Calculated properties

N dangling bond (backed by three Si) with added F near the interface of Si3N4 on Si(111), 5.1 Å from interface 1 on the amorphous Si₃N₄ side by HISS (remark: one site in one model; the site was built around H, so may be tight; a lower structure may be missing; not checked against measurements) → binding energy relative to an isolated F atom with the Fermi level at the Si valence band maximum (positive = bound) 0.75 eV, binding energy referenced to a single F atom in vacuum (Fermi level midway between the Si VBM and CBM, positive for exothermic binding) 0.05 eV, energy gained on binding a free fluorine atom when the Fermi level lies at the conduction band minimum of silicon -0.65 eV